Relaxed structures from a DFT study of interstitial H in amorphous In-Sn-Zn oxide (In:Sn:Zn = 3:1:2)

They can include metastable forms and reference structures, such as a clean host or a free molecule. Learned potentials proposed many of the starting structures, and made any amorphous part.

A periodic cell (HIn30O85Sn10Zn20, charge +1), relaxed in r2SCAN:
146
Lattice="12.3148 0 0 0 12.3148 0 0 0 12.3148" pbc="T T T"
O 5.735 6.785 0.01
O 11.024 11.512 0.114
In 3.5 3.839 0.167
In 3.008 10.312 0.206
In 7.767 2.576 0.341
O 3.588 8.208 0.281
Zn 11.458 2.706 0.498
O 1.512 11.765 0.539
Zn 1.858 1.418 0.558
O 2.066 5.261 0.58
O 10.192 8.46 0.677
Zn 6.647 10.991 0.844
O 6.171 1.349 0.916
In 9.861 5.375 0.917
O 8.197 6.625 0.936
O 11.863 4.596 0.969
Zn 2.205 7.12 1.031
Sn 6.615 5.365 1.109
O 6.741 9.048 1.095
O 8.932 0.969 1.292
O 5.005 4.171 1.496
Sn 11.821 8.019 1.631
Zn 8.583 8.343 1.779
In 5.067 8.067 1.852
O 11.647 1.491 1.978
O 7.975 4.104 2.034
O 2.133 2.74 2.051
In 12.283 11.816 2.063
O 3.005 9.858 2.257
In 1.052 4.596 2.428
O 10.659 6.63 2.565
O 12.005 9.798 2.608
O 1.159 7.555 2.685
O 6.299 11.398 2.764
O 5.838 6.326 2.885
In 6.151 1.216 2.982
Sn 9.914 1.309 3.023
O 8.83 9.736 2.998
In 4.332 10.938 3.357
In 4.521 4.656 3.469
O 2.675 5.447 3.515
O 1.41 12.048 3.602
O 4.246 0.663 3.844
In 2.346 1.63 3.79
O 10.151 3.119 3.784
O 5.173 8.909 3.847
In 1.597 9.434 3.869
O 10.867 12.128 3.939
O 8.064 1.366 4.016
O 5.908 3.092 3.966
In 8.141 3.809 4.096
In 7.142 9.897 4.194
In 10.427 10.093 4.265
O 0.148 4.865 4.354
In 10.847 6.239 4.617
Zn 6.089 6.867 4.934
O 3.144 10.62 5.067
O 0.727 1.943 5.207
O 3.377 3.026 5.196
O 7.505 8.05 5.23
Zn 11.416 3.165 5.348
O 9.114 5.306 5.255
In 1.802 6.152 5.268
O 2.541 8.098 5.339
O 10.404 8.187 5.304
O 0.092 10.038 5.297
O 5.119 5.23 5.498
In 0.431 12.143 5.57
O 8.73 10.485 5.673
O 5.714 10.749 5.768
Zn 4.046 12.257 5.935
Zn 8.214 1.603 5.951
Sn 5.321 3.174 6.001
Sn 4.167 9.207 6.049
O 7.332 3.391 6.116
O 0.01 6.677 6.372
O 9.85 2.558 6.564
In 1.896 3.089 6.65
Sn 8.878 8.614 6.596
Zn 12.136 8.614 6.676
O 5.112 1.293 6.797
O 5.12 7.616 6.756
O 2.193 0.123 6.868
Zn 7.238 11.257 6.882
O 0.001 3.738 7.121
In 8.823 4.545 7.193
O 2.347 5.284 7.228
O 11.286 12.009 7.162
Zn 4.359 5.759 7.368
O 8.006 0.59 7.6
O 8.437 6.991 7.847
O 4.843 3.758 7.899
O 10.433 9.081 7.933
O 7.536 9.588 7.921
O 3.839 10.021 7.907
In 10.067 1.115 8.075
Sn 0.051 5.477 8.081
O 0.866 9.744 8.107
In 6.509 7.807 8.386
O 10.373 5.215 8.457
Sn 2.24 11.221 8.496
In 4.194 1.787 8.691
O 2.317 2.687 8.664
Sn 11.445 10.703 8.716
O 7.999 3.848 9.007
O 5.534 6.124 9.034
O 12.096 7.165 9.137
Zn 7.226 1.155 9.307
O 0.611 12.21 9.416
O 3.694 12.251 9.442
O 10.849 2.315 9.532
Zn 2.594 4.922 9.466
In 9.992 7.172 9.467
Zn 8.311 10.264 9.606
O 9.831 11.648 9.639
In 0.586 2.304 9.715
In 6.049 4.19 9.812
O 2.579 6.925 9.808
O 6.67 11.522 9.76
O 0.686 4.559 9.905
In 4.779 10.479 9.915
O 5.703 2.028 10.105
In 1.142 8.399 10.148
In 9.702 3.944 10.232
O 5.723 8.636 10.213
O 2.571 10.006 10.441
O 8.755 8.55 10.513
O 11.843 9.801 10.494
O 4.092 4.705 10.678
H 6.937 11.518 10.712
O 8.401 1.513 10.845
In 4.368 6.98 10.783
O 10.383 5.803 11.129
Zn 0.307 11.86 11.3
Zn 0.191 5.583 11.595
Zn 10.247 9.623 11.577
O 0.347 1.723 11.664
O 7.013 4.294 11.719
Zn 7.198 8.126 11.71
Sn 9.413 0.114 11.777
Zn 4.939 0.953 11.758
O 3.312 1.943 11.765
O 8.123 10.948 11.851
O 4.866 11.25 12.035
O 0.548 7.54 12.208
O 9.719 3.41 12.277

A periodic cell (HIn30O85Sn10Zn20, charge +1), relaxed in HSE06:
146
Lattice="12.3148 0 0 0 12.3148 0 0 0 12.3148" pbc="T T T"
In 3.512 3.873 0.14
O 10.997 11.507 0.089
In 2.994 10.328 0.228
In 7.769 2.575 0.344
O 3.628 8.225 0.327
Zn 11.446 2.712 0.508
O 1.494 11.788 0.549
Zn 1.844 1.447 0.574
O 2.08 5.265 0.603
O 10.219 8.438 0.676
O 6.171 1.361 0.929
In 9.901 5.401 0.885
Zn 6.63 10.996 0.854
O 11.879 4.601 0.963
O 8.219 6.576 0.977
Zn 2.22 7.134 1.03
Sn 6.627 5.346 1.1
O 6.785 9.046 1.06
O 8.923 0.967 1.278
O 4.983 4.215 1.486
Sn 11.841 8.021 1.643
In 5.14 8.05 1.818
Zn 8.603 8.331 1.764
O 11.606 1.455 1.953
O 7.92 4.051 2.047
O 2.084 2.729 2.098
In 12.294 11.813 2.089
O 2.942 9.938 2.268
In 1.061 4.6 2.436
O 10.694 6.628 2.562
O 11.998 9.798 2.606
O 1.177 7.576 2.688
O 6.293 11.398 2.777
O 5.856 6.317 2.87
In 6.127 1.211 2.986
Sn 9.889 1.28 3.011
O 8.822 9.697 3.019
In 4.34 10.909 3.364
In 4.531 4.672 3.462
O 2.673 5.413 3.558
O 1.38 12.077 3.64
O 4.23 0.638 3.848
In 2.341 1.631 3.821
O 10.14 3.071 3.789
O 5.202 8.907 3.771
In 1.598 9.428 3.877
O 10.832 12.106 3.912
O 8.045 1.36 4.006
O 5.866 3.076 3.967
In 8.146 3.783 4.089
In 7.139 9.879 4.197
O 0.138 4.888 4.342
In 10.421 10.083 4.259
In 10.838 6.241 4.614
Zn 6.078 6.885 4.912
O 3.146 10.59 5.058
O 0.73 1.934 5.25
O 3.367 3.004 5.232
Zn 11.418 3.148 5.338
O 9.137 5.263 5.254
In 1.793 6.155 5.279
O 2.544 8.092 5.35
O 7.499 8.053 5.255
O 10.393 8.18 5.304
O 0.087 10.036 5.287
O 5.132 5.223 5.487
In 0.445 12.131 5.597
O 8.72 10.477 5.666
O 5.69 10.714 5.773
Zn 4.043 12.256 5.922
Zn 8.209 1.59 5.951
Sn 5.314 3.168 5.991
O 7.328 3.38 6.09
Sn 4.131 9.214 6.098
O 0.016 6.685 6.377
O 9.845 2.537 6.577
Sn 8.881 8.623 6.597
In 1.887 3.116 6.659
O 5.114 7.63 6.745
Zn 12.125 8.625 6.677
O 5.112 1.296 6.791
O 2.202 0.065 6.869
Zn 7.227 11.242 6.878
O 0.002 3.781 7.097
In 8.85 4.481 7.178
O 2.358 5.296 7.241
O 11.3 12.013 7.179
Zn 4.384 5.75 7.343
O 8.008 0.579 7.606
O 4.85 3.752 7.885
O 8.448 7.034 7.862
O 10.442 9.108 7.917
O 7.537 9.587 7.916
O 3.819 10.003 7.941
In 10.065 1.097 8.083
Sn 0.026 5.492 8.076
O 0.873 9.752 8.121
O 10.362 5.226 8.442
In 6.508 7.809 8.361
Sn 2.238 11.223 8.518
O 2.298 2.629 8.638
In 4.191 1.784 8.67
Sn 11.459 10.707 8.723
O 8.004 3.883 9.007
O 5.542 6.131 9.023
O 12.093 7.167 9.141
Zn 7.216 1.117 9.331
Zn 2.595 4.997 9.445
O 0.612 12.201 9.423
O 3.703 12.249 9.429
O 10.856 2.343 9.494
In 9.99 7.175 9.455
Zn 8.332 10.262 9.58
O 9.842 11.646 9.634
In 0.583 2.331 9.713
In 6.048 4.19 9.797
O 6.662 11.502 9.774
O 0.701 4.577 9.878
O 2.594 6.97 9.855
In 4.769 10.484 9.942
O 5.69 2.034 10.082
In 1.141 8.415 10.146
In 9.699 3.945 10.227
O 5.725 8.64 10.189
O 8.792 8.566 10.512
O 11.854 9.795 10.483
O 2.574 10.014 10.472
O 4.09 4.727 10.655
H 6.967 11.465 10.716
O 8.419 1.515 10.847
In 4.398 6.992 10.781
O 10.39 5.8 11.104
Zn 0.293 11.904 11.313
O 0.346 1.752 11.65
Zn 0.209 5.594 11.592
Zn 10.284 9.617 11.588
O 6.984 4.268 11.718
Zn 7.203 8.16 11.666
Sn 9.389 0.103 11.782
Zn 4.936 0.97 11.77
O 3.317 1.97 11.81
O 8.081 10.974 11.837
O 4.845 11.254 12.046
O 0.559 7.548 12.222
O 9.709 3.438 12.274
O 5.778 6.78 12.302

A periodic cell (HIn30O85Sn10Zn20, charge -1), relaxed in r2SCAN:
146
Lattice="12.3148 0 0 0 12.3148 0 0 0 12.3148" pbc="T T T"
O 9.692 3.538 0.048
O 0.816 8.141 0.09
In 3.472 3.768 0.166
In 2.976 10.27 0.214
In 7.795 2.485 0.344
O 11.043 11.205 0.312
O 3.732 8.194 0.354
Zn 11.38 2.753 0.528
O 1.48 11.838 0.502
Zn 1.761 1.456 0.577
O 2.139 5.331 0.612
O 10.211 8.138 0.589
In 9.985 5.645 0.75
Zn 6.808 11.11 0.796
O 6.266 1.116 0.889
O 11.895 4.746 0.965
O 6.866 9.103 1.004
Sn 6.624 5.249 1.148
Zn 2.259 7.216 1.122
O 8.998 0.921 1.284
O 8.212 6.431 1.417
O 4.93 4.177 1.503
Sn 11.874 8.086 1.673
In 5.262 8.043 1.823
Zn 8.605 8.28 1.821
O 11.698 1.481 1.927
O 2.107 2.812 2.108
O 7.679 3.771 2.097
In 12.282 11.772 2.066
O 2.872 9.936 2.257
In 1.043 4.676 2.486
O 10.773 6.675 2.617
O 11.975 9.783 2.717
O 1.189 7.541 2.781
O 6.327 11.39 2.783
O 5.803 6.275 2.91
In 6.156 1.205 2.968
Sn 9.944 1.305 2.998
O 8.845 9.723 2.978
In 4.333 10.896 3.303
In 4.497 4.613 3.495
O 2.679 5.451 3.59
O 1.378 12.061 3.629
O 10.189 3.12 3.737
O 5.221 8.945 3.742
O 4.219 0.621 3.812
In 2.329 1.632 3.794
In 1.591 9.425 3.933
O 10.873 12.138 3.944
O 8.085 1.361 3.998
O 5.808 3.006 3.997
In 8.163 3.758 4.087
In 7.161 9.96 4.239
In 10.404 10.098 4.3
O 0.141 4.883 4.392
In 10.833 6.247 4.636
Zn 6.102 6.847 4.91
O 3.159 10.589 5.046
O 0.723 1.941 5.236
O 3.358 2.998 5.229
O 9.094 5.284 5.223
O 7.496 8.055 5.172
Zn 11.411 3.17 5.344
In 1.799 6.157 5.332
O 10.387 8.175 5.329
O 0.081 10.043 5.348
O 2.544 8.102 5.416
O 5.166 5.193 5.511
In 0.407 12.15 5.594
O 8.737 10.492 5.666
Zn 8.221 1.532 5.929
O 5.675 10.696 5.862
Zn 3.979 12.236 5.905
Sn 5.314 3.117 6.012
O 7.327 3.345 6.075
Sn 4.137 9.221 6.146
O 0.024 6.697 6.423
O 9.848 2.56 6.523
Sn 8.822 8.632 6.581
In 1.885 3.099 6.68
Zn 12.093 8.619 6.705
O 5.077 1.227 6.788
O 5.13 7.611 6.75
O 2.159 0.04 6.906
O 0.008 3.82 7.047
In 8.777 4.526 7.167
O 2.448 5.271 7.237
Zn 6.947 11.289 7.246
O 11.303 12.055 7.204
Zn 4.427 5.734 7.337
O 8.002 0.639 7.596
O 8.382 6.948 7.783
O 4.842 3.697 7.908
O 10.397 9.048 7.905
O 7.551 9.517 7.939
O 3.751 9.98 7.994
In 10.025 1.151 8.09
Sn 12.253 5.483 8.114
O 0.777 9.768 8.161
O 10.301 5.213 8.418
In 6.496 7.787 8.411
O 2.285 2.549 8.643
Sn 2.161 11.204 8.585
In 4.19 1.715 8.685
Sn 11.327 10.686 8.708
O 7.922 3.839 8.964
O 5.508 6.098 9.056
O 12.005 7.158 9.194
Zn 2.635 5.023 9.343
O 6.541 11.511 9.303
Zn 7.214 1.041 9.427
O 10.886 2.442 9.437
In 9.877 7.213 9.411
O 3.605 12.24 9.519
O 9.799 11.713 9.579
O 0.552 12.218 9.592
In 0.583 2.168 9.758
In 6.009 4.139 9.827
O 0.755 4.56 9.765
Zn 8.128 10.435 9.768
O 2.566 6.963 9.894
In 4.822 10.537 9.918
O 5.653 1.989 10.133
In 1.038 8.346 10.245
O 5.638 8.624 10.208
In 9.562 3.895 10.257
O 8.65 8.605 10.475
O 11.641 9.73 10.479
O 2.354 10.046 10.511
O 4.033 4.68 10.678
O 8.443 1.557 10.832
In 4.37 6.945 10.854
O 9.895 5.843 10.989
Zn 0.299 11.291 11.349
H 11.075 1.224 11.536
Zn 7.119 8.213 11.606
Sn 9.68 0.193 11.741
O 6.955 4.194 11.742
Zn 0.677 4.812 11.665
Zn 10.024 9.607 11.726
Zn 4.969 0.861 11.757
O 0.728 2.697 11.754
O 8.339 11.004 11.806
O 3.373 1.83 11.941
O 4.865 11.167 12.022
O 5.893 6.743 12.299

A periodic cell (HIn30O85Sn10Zn20, charge -1), relaxed in HSE06:
146
Lattice="12.3148 0 0 0 12.3148 0 0 0 12.3148" pbc="T T T"
O 9.681 3.548 0.04
In 3.513 3.805 0.13
O 0.774 8.061 0.076
In 2.991 10.304 0.226
O 11.053 11.224 0.309
In 7.791 2.491 0.351
O 3.736 8.21 0.358
Zn 11.366 2.762 0.549
O 1.487 11.861 0.524
Zn 1.761 1.49 0.6
O 2.143 5.303 0.622
O 10.223 8.143 0.593
In 9.998 5.655 0.728
Zn 6.836 11.11 0.814
O 6.259 1.135 0.908
O 11.894 4.75 0.98
O 6.885 9.102 0.983
Sn 6.627 5.253 1.136
Zn 2.255 7.208 1.086
O 8.991 0.929 1.275
O 8.22 6.415 1.384
O 4.922 4.22 1.498
Sn 11.879 8.079 1.679
In 5.285 8.049 1.787
Zn 8.619 8.268 1.811
O 11.664 1.46 1.916
O 7.659 3.78 2.105
In 12.288 11.773 2.075
O 2.067 2.791 2.161
O 2.877 9.968 2.26
In 1.053 4.661 2.496
O 10.768 6.689 2.617
O 11.982 9.777 2.704
O 1.204 7.554 2.763
O 6.329 11.389 2.8
O 5.807 6.29 2.885
In 6.134 1.197 2.979
Sn 9.927 1.278 2.991
O 8.84 9.69 2.998
In 4.349 10.87 3.328
In 4.51 4.638 3.487
O 2.671 5.412 3.63
O 10.183 3.075 3.744
O 5.26 8.936 3.695
O 1.357 12.077 3.653
O 4.21 0.592 3.832
In 2.328 1.625 3.833
In 1.597 9.408 3.924
O 10.846 12.112 3.913
O 8.07 1.36 3.985
O 5.759 2.992 3.989
In 8.18 3.743 4.076
In 7.165 9.94 4.245
In 10.405 10.085 4.292
O 0.126 4.907 4.378
In 10.822 6.252 4.63
Zn 6.078 6.886 4.88
O 3.156 10.549 5.039
O 9.12 5.246 5.227
O 7.493 8.06 5.205
O 0.729 1.921 5.284
O 3.348 2.97 5.27
Zn 11.419 3.152 5.34
In 1.787 6.15 5.349
O 10.381 8.169 5.331
O 0.084 10.032 5.33
O 2.538 8.088 5.424
O 5.181 5.191 5.491
In 0.439 12.123 5.62
O 8.735 10.483 5.654
Zn 8.219 1.526 5.923
O 5.638 10.679 5.886
Zn 3.998 12.221 5.91
Sn 5.306 3.114 5.999
O 7.321 3.337 6.042
Sn 4.089 9.221 6.2
O 0.03 6.697 6.443
O 9.847 2.545 6.532
Sn 8.832 8.645 6.587
In 1.881 3.118 6.7
O 5.119 7.627 6.745
Zn 12.091 8.624 6.706
O 5.083 1.237 6.792
O 2.183 12.289 6.912
O 0.016 3.859 7.029
In 8.8 4.461 7.155
O 2.473 5.275 7.236
Zn 6.946 11.285 7.248
O 11.322 12.053 7.213
Zn 4.453 5.725 7.313
O 8.014 0.636 7.595
O 8.396 6.987 7.796
O 4.853 3.696 7.894
O 10.408 9.074 7.89
O 7.557 9.524 7.936
O 3.73 9.954 8.043
In 10.033 1.132 8.086
Sn 12.22 5.489 8.121
O 0.779 9.78 8.174
O 10.282 5.209 8.408
In 6.501 7.795 8.384
O 2.26 2.486 8.625
Sn 2.158 11.203 8.619
In 4.183 1.716 8.669
Sn 11.336 10.688 8.713
O 7.923 3.844 8.962
O 5.524 6.111 9.045
O 11.985 7.157 9.204
Zn 2.621 5.109 9.334
O 6.556 11.513 9.306
Zn 7.212 1.049 9.429
O 10.883 2.45 9.412
In 9.864 7.207 9.413
O 3.621 12.231 9.511
O 9.814 11.717 9.571
O 0.558 12.227 9.593
In 0.573 2.163 9.759
In 6.007 4.146 9.809
O 0.764 4.578 9.751
Zn 8.153 10.44 9.76
O 2.575 7.018 9.915
In 4.85 10.555 9.919
O 5.636 2 10.113
O 5.648 8.636 10.184
In 9.556 3.884 10.254
In 1.014 8.353 10.259
O 8.671 8.611 10.472
O 11.641 9.74 10.476
O 2.287 10.076 10.559
O 4.034 4.717 10.652
O 8.433 1.555 10.846
In 4.39 6.975 10.835
O 9.89 5.828 10.974
Zn 0.321 11.297 11.355
H 11.066 1.218 11.495
Zn 7.13 8.217 11.585
Sn 9.683 0.202 11.748
O 0.702 2.691 11.744
O 6.921 4.178 11.745
Zn 0.678 4.79 11.673
Zn 10.042 9.619 11.734
Zn 4.965 0.883 11.767
O 8.357 11.015 11.807
O 3.38 1.868 11.974
O 4.862 11.178 12.008
O 5.897 6.746 12.283

A periodic cell (In30O85Sn10Zn20), relaxed in r2SCAN:
145
Lattice="12.3148 0 0 0 12.3148 0 0 0 12.3148" pbc="T T T"
O 9.708 3.536 0.009
O 0.731 8.001 0.059
O 11.161 11.656 0.1
In 3.512 3.8 0.167
In 3.021 10.299 0.217
O 3.671 8.208 0.342
In 7.802 2.543 0.357
Zn 1.799 1.481 0.53
O 1.542 11.858 0.522
Zn 11.377 2.814 0.599
O 2.13 5.314 0.609
O 10.176 8.302 0.621
In 9.963 5.642 0.766
Zn 6.729 11.057 0.794
O 6.271 1.178 0.894
O 11.886 4.761 1
O 6.792 9.087 1.029
Sn 6.612 5.293 1.145
Zn 2.211 7.206 1.122
O 9.035 0.966 1.238
O 8.181 6.535 1.239
O 4.963 4.153 1.524
Sn 11.841 8.126 1.667
Zn 8.575 8.342 1.818
In 5.176 8.054 1.851
O 11.707 1.566 1.986
In 12.31 11.871 2.04
O 2.144 2.805 2.089
O 7.771 3.888 2.08
O 2.917 9.93 2.261
In 1.061 4.641 2.487
O 10.711 6.717 2.59
O 11.95 9.881 2.626
O 1.147 7.609 2.792
O 6.308 11.401 2.77
O 5.802 6.294 2.905
In 6.149 1.218 2.973
Sn 9.933 1.337 3.003
O 8.822 9.783 2.977
In 4.333 10.919 3.337
In 4.494 4.627 3.502
O 2.682 5.5 3.548
O 1.392 12.072 3.624
O 4.232 0.647 3.833
In 2.343 1.642 3.791
O 10.165 3.144 3.763
O 5.198 8.944 3.791
In 1.582 9.48 3.914
O 10.877 12.178 3.943
O 8.081 1.372 3.985
O 5.849 3.042 3.998
In 8.145 3.801 4.096
In 7.147 9.973 4.243
In 10.396 10.143 4.28
O 0.142 4.89 4.382
In 10.834 6.27 4.612
Zn 6.082 6.88 4.917
O 3.149 10.62 5.067
O 0.73 1.963 5.217
O 3.37 3.039 5.205
O 9.1 5.318 5.225
O 7.504 8.063 5.157
Zn 11.415 3.194 5.347
In 1.795 6.196 5.296
O 10.396 8.21 5.304
O 0.067 10.07 5.319
O 2.53 8.135 5.407
O 5.15 5.22 5.512
In 0.401 12.176 5.586
O 8.722 10.512 5.675
Zn 8.246 1.579 5.919
O 5.673 10.727 5.859
Zn 3.996 12.259 5.921
Sn 5.322 3.148 6.017
O 7.335 3.378 6.095
Sn 4.136 9.232 6.133
O 0.006 6.704 6.386
O 9.861 2.598 6.548
Sn 8.832 8.635 6.56
In 1.896 3.111 6.662
Zn 12.092 8.637 6.691
O 5.077 1.266 6.8
O 5.127 7.627 6.757
O 2.157 0.085 6.895
O 0.008 3.778 7.096
In 8.775 4.58 7.174
O 2.398 5.296 7.232
Zn 7.01 11.296 7.195
O 11.278 12.064 7.196
Zn 4.402 5.759 7.342
O 8.028 0.661 7.577
O 8.403 6.935 7.765
O 4.837 3.734 7.91
O 10.384 9.07 7.909
O 7.546 9.507 7.914
O 3.743 9.986 7.997
In 10.042 1.182 8.088
Sn 12.306 5.497 8.084
O 0.765 9.79 8.146
O 10.345 5.188 8.428
In 6.508 7.786 8.418
O 2.304 2.607 8.643
Sn 2.161 11.221 8.551
In 4.19 1.743 8.7
Sn 11.327 10.709 8.709
O 7.96 3.856 8.987
O 5.511 6.115 9.056
O 12.024 7.187 9.126
O 6.578 11.527 9.278
Zn 7.21 1.073 9.359
Zn 2.633 4.992 9.357
In 9.904 7.199 9.382
O 3.606 12.245 9.506
O 0.558 12.251 9.528
O 10.852 2.294 9.628
O 9.774 11.715 9.61
In 0.598 2.207 9.736
Zn 8.098 10.373 9.719
In 6.027 4.167 9.823
O 0.735 4.56 9.784
O 2.545 6.96 9.869
In 4.857 10.569 9.879
O 5.685 2.008 10.119
In 9.637 3.951 10.234
O 5.63 8.647 10.207
In 1.02 8.339 10.254
O 8.593 8.535 10.432
O 11.623 9.757 10.494
O 2.241 10.1 10.555
O 4.046 4.697 10.671
O 8.42 1.534 10.847
In 4.342 6.971 10.832
O 10.036 5.875 11.007
Zn 0.442 11.325 11.276
Zn 7.1 8.161 11.646
Zn 9.984 9.558 11.582
Sn 9.52 0.135 11.69
O 6.959 4.23 11.742
Zn 0.641 4.838 11.678
Zn 4.985 0.911 11.757
O 3.374 1.885 11.847
O 0.632 2.628 11.76
O 8.314 10.883 11.828
O 4.89 11.206 11.995
O 5.807 6.746 12.309

A periodic cell (HIn30O85Sn10Zn20, charge +1), relaxed in r2SCAN:
146
Lattice="12.3148 0 0 0 12.3148 0 0 0 12.3148" pbc="T T T"
O 5.706 6.769 0.024
O 8.318 10.921 0.026
O 11.117 11.539 0.137
In 3.492 3.852 0.188
In 3.015 10.293 0.181
In 7.78 2.548 0.342
O 3.564 8.194 0.266
Zn 11.464 2.717 0.498
O 1.563 11.774 0.548
Zn 1.868 1.432 0.561
O 2.046 5.272 0.571
O 10.142 8.593 0.735
O 6.213 1.262 0.926
In 9.825 5.358 0.913
O 8.17 6.641 0.922
H 8.711 10.604 0.869
Zn 6.45 11.042 0.851
O 11.838 4.616 0.969
Zn 2.166 7.132 1.023
Sn 6.593 5.355 1.114
O 6.676 9.08 1.089
O 9.039 1.024 1.272
O 5.008 4.134 1.519
Sn 11.782 8.044 1.628
In 5.026 8.081 1.878
Zn 8.539 8.291 1.856
O 11.718 1.537 2.005
O 7.993 4.121 2.024
O 2.148 2.765 2.051
In 12.308 11.836 2.061
O 3.025 9.823 2.247
In 1.041 4.607 2.418
O 10.595 6.66 2.541
O 12.01 9.815 2.615
O 1.116 7.548 2.68
O 6.264 11.405 2.812
O 5.809 6.33 2.878
O 8.787 9.807 2.937
In 6.145 1.222 3.003
Sn 9.962 1.354 3.025
In 4.292 10.95 3.375
In 4.505 4.651 3.483
O 2.665 5.46 3.505
O 1.429 12.05 3.602
In 2.336 1.645 3.787
O 10.173 3.169 3.764
O 4.231 0.677 3.854
O 5.155 8.921 3.894
In 1.578 9.429 3.868
O 10.883 12.152 3.933
O 8.086 1.403 3.994
O 5.91 3.095 3.971
In 8.146 3.807 4.097
In 10.398 10.123 4.247
O 0.138 4.872 4.348
In 7.137 9.957 4.254
In 10.835 6.238 4.591
Zn 6.074 6.882 4.926
O 7.531 8.036 5.148
O 3.117 10.619 5.08
O 0.724 1.942 5.21
O 3.375 3.036 5.198
O 9.097 5.326 5.235
In 1.789 6.151 5.263
O 2.519 8.098 5.336
O 10.422 8.19 5.261
O 0.076 10.056 5.296
Zn 11.425 3.186 5.351
O 5.113 5.228 5.501
In 0.435 12.142 5.576
O 8.748 10.475 5.66
O 5.693 10.755 5.83
Zn 8.199 1.593 5.942
Zn 4.033 12.253 5.947
Sn 5.324 3.175 6.008
Sn 4.159 9.199 6.044
O 7.331 3.397 6.12
O 12.312 6.673 6.371
O 9.848 2.602 6.523
Sn 8.88 8.599 6.543
In 1.904 3.071 6.663
O 5.113 7.601 6.742
Zn 12.131 8.618 6.659
O 5.113 1.289 6.793
O 2.186 0.133 6.885
O 0.01 3.707 7.152
In 8.799 4.598 7.185
O 2.325 5.279 7.221
Zn 7.035 11.263 7.167
O 11.265 12.019 7.187
Zn 4.336 5.749 7.368
O 8.044 0.615 7.593
O 8.451 6.933 7.801
O 4.829 3.747 7.903
O 10.43 9.061 7.928
O 7.555 9.464 7.854
O 3.82 9.999 7.905
In 10.057 1.17 8.026
Sn 0.076 5.473 8.075
O 0.85 9.75 8.093
O 10.397 5.2 8.447
In 6.508 7.753 8.376
Sn 2.242 11.205 8.505
In 4.197 1.773 8.691
O 2.322 2.7 8.69
Sn 11.427 10.701 8.718
O 8.007 3.919 9.018
O 5.518 6.096 9.03
O 12.098 7.154 9.142
Zn 7.187 0.971 9.376
In 9.98 7.175 9.412
O 6.662 11.409 9.377
O 0.602 12.208 9.416
Zn 2.588 4.869 9.501
O 3.677 12.252 9.452
O 10.812 2.261 9.575
Zn 8.198 10.241 9.579
In 0.567 2.293 9.706
In 6.054 4.164 9.816
O 2.573 6.886 9.803
O 9.797 11.538 9.763
O 0.662 4.547 9.918
In 4.856 10.508 9.877
O 5.713 2.006 10.103
In 1.166 8.386 10.116
In 9.724 3.98 10.205
O 5.728 8.609 10.212
O 2.569 9.998 10.425
O 8.733 8.58 10.511
O 11.893 9.799 10.482
O 4.1 4.692 10.693
In 4.363 6.971 10.777
O 8.344 1.401 10.89
O 10.351 5.849 11.126
Zn 0.378 11.844 11.298
Zn 10.314 9.487 11.468
Zn 0.161 5.601 11.588
Zn 4.959 0.981 11.743
O 0.359 1.737 11.665
O 6.992 4.26 11.741
Zn 7.163 8.115 11.732
Sn 9.538 0.138 11.753
O 3.33 1.955 11.785
O 4.854 11.269 11.996
O 9.723 3.407 12.23
O 0.5 7.555 12.206
